Compound & Space group & Case & Functional & Remark & Highest phonon wavenumber at q = 0 (without LO–TO splitting) [1/cm] \\
\hline
rock-salt VN & Fm-3m & on the lattice of VO & GGA-PBEsol & without LO-TO splitting & 336 \\
Hg2MgSTe2 & Imm2 & - & MACE-MPA-0 (machine-learned potential) & without LO-TO splitting & 269 \\
B2 AlRu & - & under uniaxial strain of +2.4% in the [110] direction & GGA-PBE & without LO-TO splitting & 319 \\
Hf₂ZrBa₃O₉ & Cmmm, orthorhombic & - & MACE-MPA-0+D3(BJ) (machine-learned potential) & without LO-TO splitting & 760 \\
NbSe₂ & - & freestanding sheet, strained -0.5% along both in-plane axes & GGA-PBEsol & without LO-TO splitting & 299 \\
SnHfSi₂O₈ & Pmmm, orthorhombic & - & MACE-MPA-0 (machine-learned potential) & without LO-TO splitting & 894 \\
GaAl₂InS₆ & Cm, monoclinic & - & SevenNet-0 (machine-learned potential) & doubtful: it relaxed to a cell whose proportions differ from the given one's by over 8%; without LO-TO splitting & 446 \\
Hf₂GeSiO₈ & I-4, tetragonal & - & MACE-MPA-0 (machine-learned potential) & without LO-TO splitting & 805 \\